Simulation summary

DFT-PBEsol gives the scandium magnesium oxide Sc$_2$MgO$_4$ in R3m (pressure: 10 GPa) a volume of 11 Å³/atom. PET-OMat-S (machine-learned potential) gives intermetallic AuAg$_2$CuIn$_{12}$ in Pmm2 ((100) in-plane biaxial strain of +0.8%) a volume of 26 Å³/atom. DFT-PBEsol gives Si3GeO8 in Pmmm a volume of 8 Å³/atom. DFT (LDA) gives ZrTiSiN in R3m a volume of 13 Å³/atom. DFT (LDA) gives ScGe2SbTe5 in P3m1 (+1% biaxial strain in the (0001) plane) a volume of 28 Å³/atom. GFN1-xTB (tight binding) gives the tin germanide Sn$_3$Ge in P$\bar{4}$m2 ((001) in-plane biaxial strain of -2.4%) a volume of 31 Å³/atom. DFT (LDA) gives the tantalum niobium nitride TaNbN$_2$ in Imm2 a volume of 11 Å³/atom. DFT-PBEsol predicts that intermetallic RhCo in R$\bar{3}$m ((11$\bar{2}$0) in-plane biaxial strain of -2%) has a volume of 12 Å³/atom. DFT (r2SCAN) gives CSi$_5$ in P$\bar{6}$m2 ((0001) in-plane biaxial strain of -0.5%) a volume of 17 Å³/atom. DFT-PBEsol predicts that Ga$_3$AsSb$_2$ in I$\bar{4}$m2 ([001] axis strained uniaxially by -2.4%) has a volume of 26 Å³/atom. DFT-PBEsol gives the hafnium chromium nitride Hf$_4$CrN$_5$ in I4/m a volume of 11 Å³/atom. DFT (LDA) predicts that SnCuO2 in P4mm (at 4 GPa) has a volume of 13 Å³/atom.